DFT results

At the DFT-LDA level, a neutral Se monovacancy (site 4 of 4) in Mg2 Pb5 Se7 (space group P-1, no. 2) (28-atom supercell, elemental reference states) (remark: doubtful: it includes the strain energy of another functional's geometry) shows an E_form of 2.7 eV. According to MACE-MPA-0 (machine-learned potential), the neutral Ti self-interstitial in Ge4 Hf1 Ni2 Ti1 (space group P4mm, no. 99) (32-atom supercell, elemental reference states) has an E_form of 1.0 eV. At the DFT (r2SCAN) level, a neutral Ta-on-W antisite (site 2 of 3) in Ta3W2Mo (space group Cmmm) (36-atom cell, from the pure elements) shows an E_form of 0.3 eV. At the hybrid DFT (HSE06) level, a neutral Ga monovacancy (site 2 of 3) in Ga4 La2 Ni3 Pd1 (space group P-4m2, no. 115) (30-atom supercell, elemental reference states) (remark: doubtful: it includes the strain energy of another functional's geometry) shows an E_form of 2.3 eV. At the revTPSS level, a neutral Ca interstitial in CaFeB (space group P4/nmm) (24-atom cell, from the pure elements) (remark: doubtful: it includes the strain energy of another functional's geometry) shows an E_form of 2.9 eV. According to optB88-vdW, neutral interstitial H in Ca1 Pd6 Y1 (space group P-6m2, no. 187) (24-atom supercell, elemental reference states) (remark: doubtful: it includes the strain energy of another functional's geometry) has an E_form of -0.4 eV. At the DFT (PBEsol) level, a neutral Zn vacancy in YIrZn4 (space group F-43m) (24-atom cell, from the pure elements) shows an E_form of 1.5 eV. According to rev-vdW-DF2, a neutral Te monovacancy (site 4 of 4) in Pt1 Se2 Te2 Zr1 (space group P3m1, no. 156) (36-atom supercell, elemental reference states) (remark: doubtful: it includes the strain energy of another functional's geometry) has an E_form of 1.7 eV. At the SOGGA level, a neutral S-on-Te antisite in Hf1 S3 Te1 Zr1 (space group P2/m, no. 10) (24-atom supercell, elemental reference states) (remark: doubtful: it includes the strain energy of another functional's geometry) shows an E_form of -1.1 eV. According to PET-MAD-S 1.6 (machine-learned potential), a neutral La monovacancy (12-fold site) in La2 Pt3 Zn2 (space group P2_1/m, no. 11) (28-atom supercell, elemental reference states) has an E_form of 3.7 eV. At the hybrid DFT (HSE06) level, a neutral Te-on-Se antisite (next to 1 Mg and 3 Zn) in Mg1 Se3 Te1 Zn3 (space group P3m1, no. 156) (32-atom supercell, elemental reference states) shows an E_form of 0.6 eV. At the rev-vdW-DF2 level, a neutral Pt-on-Te antisite (site 3 of 4) in Pt4SSe3Te4 (space group Pm) (24-atom cell, from the pure elements) shows an E_form of 1.3 eV. According to r2SCAN+SOC, a neutral Ta vacancy (site 1 of 3) in Ta3W3C2N4 (space group P3m1) (48-atom cell, from the pure elements) (remark: doubtful: it includes the strain energy of another functional's geometry) has an E_form of 3.1 eV. At the DFT (r2SCAN) level, a neutral W monovacancy (site 1 of 2) in N4 Nb1 Ti1 W2 (space group Pmm2, no. 25) (32-atom supercell, elemental reference states) shows an E_form of -0.3 eV. At the DFT (PBEsol) level, a neutral H interstitial in Mg5Zn3 (space group P63/mcm) (32-atom cell, from the pure elements) shows an E_form of 0.1 eV. According to DFT (PBEsol), a neutral Hf-on-Co antisite in Co1 Hf1 Si1 (space group Pnma, no. 62) (24-atom supercell, elemental reference states) has an E_form of 2.7 eV. At the SevenNet-0 (machine-learned potential) level, a neutral Si vacancy in MgLaNi2Si2 (space group P-3m1) (24-atom cell, from the pure elements) shows an E_form of 1.9 eV. According to DFT (PBEsol), a neutral S monovacancy (site 2 of 2) in Cd3 S4 Se2 Zn3 (space group P-4m2, no. 115) (24-atom supercell, elemental reference states) has an E_form of 2.8 eV. At the hybrid DFT (HSE06) level, a neutral Hf-on-Zr antisite in Bi2 Ga1 Hf3 Zr3 (space group P-62m, no. 189) (27-atom supercell, elemental reference states) (remark: doubtful: it includes the strain energy of another functional's geometry) shows an E_form of 0.4 eV. According to hybrid DFT (HSE06), a neutral Ge monovacancy (site 1 of 3) in Cu3 Ge4 La2 Pt1 (space group P-4m2, no. 115) (30-atom supercell, elemental reference states) (remark: doubtful: it includes the strain energy of another functional's geometry) has an E_form of 1.0 eV. At the mBEEF level, neutral interstitial H in Al3 As2 P1 (space group I-4m2, no. 119) (30-atom supercell, elemental reference states) shows an E_form of 2.2 eV. According to hybrid DFT (HSE06), a neutral Ti-on-Zr antisite (site 3 of 4) in N4 Ti3 Zr5 (space group Pmm2, no. 25) (36-atom supercell, elemental reference states) (remark: doubtful: it includes the strain energy of another functional's geometry) has an E_form of 0.0 eV. According to DFT (r2SCAN), a neutral Hf-on-Zr antisite in Hf2 S4 Te2 Zr1 (space group P3m1, no. 156) (36-atom supercell, elemental reference states) (remark: doubtful: it includes the strain energy of another functional's geometry) has an E_form of 0.1 eV. At the DFT (r2SCAN) level, a neutral Te monovacancy (site 2 of 7) in Cd2 Hg3 Te7 Zn2 (space group Cm, no. 8) (42-atom supercell, elemental reference states) shows an E_form of 1.3 eV. According to hybrid DFT (HSE06), a neutral O monovacancy (3-fold site) in Bi2 Ni1 O6 Pt1 (space group R3, no. 146) (30-atom supercell, elemental reference states) has an E_form of 2.4 eV. At the DFT (PBEsol) level, a neutral Se-on-Pd antisite in Pd2 Se3 (space group R-3c, no. 167) (30-atom supercell, Se-rich conditions) shows an E_form of 0.9 eV. According to hybrid DFT (HSE06), a neutral Hf monovacancy (site 3 of 3) in C2 Hf3 Mo1 Si2 (space group P3m1, no. 156) (32-atom supercell, elemental reference states) (remark: doubtful: it includes the strain energy of another functional's geometry) has an E_form of 5.1 eV. At the BEEF-vdW level, a neutral Y monovacancy (site 2 of 2) in Pd12 V1 Y3 (space group P4/mmm, no. 123) (32-atom supercell, elemental reference states) (remark: doubtful: it includes the strain energy of another functional's geometry) shows an E_form of 4.6 eV. At the DFT (r2SCAN) level, a neutral Al monovacancy (next to 4 Al, 1 Nb and 7 Ti) in Al6 Nb1 Ti5 (space group Immm, no. 71) (36-atom supercell, elemental reference states) shows an E_form of 3.1 eV. According to DFT (PBEsol), neutral interstitial H in Co8 V1 (space group I4/mmm, no. 139) (27-atom supercell, V-rich conditions) (remark: doubtful) has an E_form of 0.0 eV. At the r2SCAN+D3(BJ) level, a neutral Zr-on-Ti antisite in N1 Ti3 Zr1 (space group Pm-3m, no. 221) (40-atom supercell, elemental reference states) shows an E_form of 0.2 eV. At the DFT (r2SCAN) level, a neutral Ti-on-Hf antisite (site 1 of 3) in C7 Hf5 Ti2 (space group P-1, no. 2) (42-atom supercell, elemental reference states) shows an E_form of 0.4 eV.